SnO2 (P42/mnm) with F on 2.08% of the O sites (1.1×10²¹ cm⁻³) (periodic array of neutral dopants, at the undoped r2SCAN lattice) was studied in r2SCAN (remark: not checked against measurements), where its spin–orbit coupling (SOC) contribution to the Fermi level position above the conduction band bottom for rigid-band filling of the pure host to the same electron density equals -0.001 eV.
The reaction O-H* + TiCl4 → O-TiCl3* + HCl on SiOCH model surface of methylated a-SiO₂ (2.8 Si-CH₃/nm², 1.4 OH/nm²) (10 Pa gas pressure, 1.45 nm² cell) was studied in transition-state theory on HSE06-D3(BJ)//r2SCAN+rVV10 (remark: r2SCAN+rVV10 missed its lab check on sticking probabilities; one patch of a glass that a learned potential made; the slab may have a lower form), where its log10 of the site-normalised net rate (s⁻¹) at 150 °C, parallel reactions not considered equals 1.7, its log10 of the site-normalised net rate (s⁻¹) at 250 °C, parallel reactions not considered equals 1.3, its log10 of the site-normalised net rate (s⁻¹) at 350 °C, parallel reactions not considered equals 1.1 and its log10 of the site-normalised net rate (s⁻¹) at 450 °C, parallel reactions not considered equals 1.0.
An O atom (bonded to 1 In and 3 Zn; 3.98 Å from the defect) at interstitial H (charge -1; as a hydroxyl; nearest metals Zn at 2.6 Å, In at 2.7 Å, In at 2.8 Å, Zn at 2.9 Å and Zn at 2.9 Å) in indium zinc oxide (amorphous, 1 In per 3 Zn) was studied in LAK on r2SCAN geometries (remark: such values missed their lab check; a learned potential made the glass; it may ionize in a larger cell; metals trap two of the electrons, and in HSE06 such forms are almost never as stable as charge +1), where its electric quadrupole coupling constant C_Q of the O-17 nucleus equals -1.75 MHz.
adsorbed layer of H atoms on Al/Rh-terminated RhAl(110) (supercell area of 1.01 nm²) was studied in RPBE//rev-vdW-DF2 (remark: not checked against measurements), where its mean formation energy per adsorbate at 15.8 per nm², against H₂(g) equals -0.13 eV, its mean formation energy per adsorbate at 17.8 per nm², against H₂(g) equals -0.04 eV, its mean formation energy per adsorbate at 21.8 per nm², against H₂(g) equals 0.09 eV and its mean formation energy per adsorbate at 23.7 per nm², against H₂(g) equals 0.15 eV.
Within transition-state theory on rev-vdW-DF2//r2SCAN+rVV10, the reaction O-H* + MoO2Cl2 → O-MoO2Cl* + HCl at a full inhibitor layer of aniline (bound by aniline + OH* → C6H6N* + H2O; 2.7 per nm²), less one molecule per cell, on amorphous MoO₃ surface bearing 4.1 OH groups per square nanometer, a model of the native oxide on Mo metal (10 Pa gas pressure, 1.46 nm² cell) (remark: not checked against measurements; a structure isn't fully relaxed; from a constrained structure, not a true saddle; one patch of a glass that a learned potential made; with estimated vibrations) is found to have a log10 of the site-normalised net rate (s⁻¹) at 250 °C, parallel reactions not considered of 0.3, a log10 of the site-normalised net rate (s⁻¹) at 400 °C, parallel reactions not considered of 0.2 and a log10 of the site-normalised net rate (s⁻¹) at 550 °C, parallel reactions not considered of 0.2.
Within CCSD(T)//PBE0-D3(BJ), the gas-phase reaction ZrCl4 + NH3 → ZrCl3(NH2) + HCl (remark: not checked against measurements) is found to have a heat of reaction at 298 K (ΔH, negative if exothermic) of 75.8 kJ mol⁻¹.
Within optB88-vdW//rev-vdW-DF2, MoO(C6H6) adsorbed on Mo(110) precovered with 10.7 O per nm² (1.12 nm² cell) (remark: the same calculation in rev-vdW-DF2 missed its lab check on clean surfaces; the layer rearranges into a higher form than its reference, and a lower one may exist; the layer has a lower arrangement that the search missed) is found to have a formation energy relative to Mo(s), CH₄(g), H₂O(g) and H₂(g) of 4.28 eV.
the reaction of adsorbed AlH(CH₃)₂ with adsorbed Ti(CH₃)Cl₃ to give adsorbed AlH(CH₃)₂Cl and adsorbed Ti(CH₃)Cl₂ on Al-terminated γ-TiAl(110) was studied in harmonic transition-state theory on RPBE//rev-vdW-DF2 (remark: a bond is so stretched that an adsorbate may be little more than its pieces; may include the slab's own magnetism), where its common logarithm of the rate constant of the back reaction in s⁻¹ per site, at 300 °C and unit coverages equals 6.7.